Computed values

With PBEsol, we obtain for a nanosheet of Si5GeP6 (remark: doubtful: the result may have an error that comes from the set-up or the analysis) an ionization energy of 5.78 eV.
Calculations on a neutral In vacancy in Sc3InN4 (space group Cmmm) (32-atom cell) with PBEsol (remark: doubtful) yield a net spin magnetization integrated over the cell of 0.002 Bohr magnetons and a largest on-site spin moment of 0.000 Bohr magnetons.